| Crystal | Symmetry | System | Theory | Remark | Result |
|---|---|---|---|---|---|
| Ti5Ru3Ga2 | P3m1 | - | PET-OMat-S (machine-learned potential) | - | shear modulus (Hill average) 29.37 GPa; Young's modulus (Hill average) 82.15 GPa; elastic constant C11 197.4 GPa; elastic constant C12 93.15 GPa; elastic constant C13 94.18 GPa; elastic constant C33 268.9 GPa |
| AgAu5Pd6 | P2/m | - | MACE-MPA-0 (machine-learned potential) | - | shear modulus (Hill average) 37.90 GPa; Young's modulus (Hill average) 103.8 GPa; Poisson's ratio (Hill average) 0.370; longitudinal speed of sound in a polycrystal 3.583 km/s; transverse speed of sound in a polycrystal 1.628 km/s; elastic Debye temperature 213.5 K |
| Ag5Pd3 | Amm2 | - | PET-OMat-S (machine-learned potential) | - | shear modulus (Hill average) 36.64 GPa; Young's modulus (Hill average) 99.06 GPa; Poisson's ratio (Hill average) 0.352; longitudinal speed of sound in a polycrystal 3.880 km/s; transverse speed of sound in a polycrystal 1.856 km/s; elastic Debye temperature 242.9 K |
| GaMnPdBa | R3m | - | SevenNet-0 (machine-learned potential) | - | shear modulus (Hill average) 16.85 GPa; Young's modulus (Hill average) 45.29 GPa; elastic constant C11 96.87 GPa; elastic constant C12 50.66 GPa; elastic constant C13 26.91 GPa; elastic constant C33 57.85 GPa |
| Ca3CrO6 | R3 | - | MACE-MPA-0 (machine-learned potential) | - | shear modulus (Hill average) 26.30 GPa; Young's modulus (Hill average) 70.96 GPa; elastic constant C11 155.1 GPa; elastic constant C12 78.04 GPa; elastic constant C13 63.21 GPa; elastic constant C33 69.47 GPa |
| CoCaS2O8 | C2/m | - | MACE-MPA-0 (machine-learned potential) | - | shear modulus (Hill average) 29.94 GPa; Young's modulus (Hill average) 76.28 GPa; Poisson's ratio (Hill average) 0.274; longitudinal speed of sound in a polycrystal 5.570 km/s; transverse speed of sound in a polycrystal 3.108 km/s; elastic Debye temperature 438.2 K |
| AlGaO3 | R3m | - | PBEsol | - | shear modulus (Hill average) 102.2 GPa; Young's modulus (Hill average) 264.6 GPa; elastic constant C11 362.1 GPa; elastic constant C12 207.3 GPa; elastic constant C13 107.7 GPa |
| NiRhCu6 | P4/mmm | - | PET-OMat-S (machine-learned potential) | - | shear modulus (Hill average) 48.63 GPa; Young's modulus (Hill average) 132.7 GPa; elastic constant C11 252.8 GPa; elastic constant C12 85.48 GPa; elastic constant C13 153.0 GPa; elastic constant C33 179.1 GPa |
| AlInMn2 | P4/mmm | - | MACE-MPA-0 (machine-learned potential) | - | shear modulus (Hill average) 54.06 GPa; Young's modulus (Hill average) 139.3 GPa; elastic constant C11 147.6 GPa; elastic constant C12 74.92 GPa; elastic constant C13 96.84 GPa; elastic constant C33 164.3 GPa |
| In3Cr2Hf3 | Immm | - | MACE-MPA-0 (machine-learned potential) | not the ground state; doubtful: it relaxed to a cell whose proportions differ from the given one's by over 8% | shear modulus (Hill average) 40.31 GPa; Young's modulus (Hill average) 106.6 GPa; Poisson's ratio (Hill average) 0.322; longitudinal speed of sound in a polycrystal 3.843 km/s; transverse speed of sound in a polycrystal 1.970 km/s; elastic Debye temperature 243.4 K |
| Sn4CuAu2 | R-3m | using the Au2AgSn4 cell parameters | PET-OMAD-S (machine-learned potential) | - | shear modulus (Hill average) 16.74 GPa; Young's modulus (Hill average) 45.76 GPa; elastic constant C11 78.39 GPa; elastic constant C12 44.29 GPa; elastic constant C13 46.09 GPa; elastic constant C33 85.30 GPa |
| CaPtP6 | C2/m | on the lattice of SrPtP6 | PBEsol | - | shear modulus (Hill average) 23.91 GPa; Young's modulus (Hill average) 59.79 GPa; Poisson's ratio (Hill average) 0.251; longitudinal speed of sound in a polycrystal 4.137 km/s; transverse speed of sound in a polycrystal 2.387 km/s; elastic Debye temperature 286.8 K |